{"formula": "Rb2TiSi3O9", "sg": "P63/m", "xc": "r2SCAN", "u_rms,∥c(O, 298 K) [Å]": 0.104, "rms thermal displacement of O atoms normal to the c axis at 298 K [Å]": 0.094}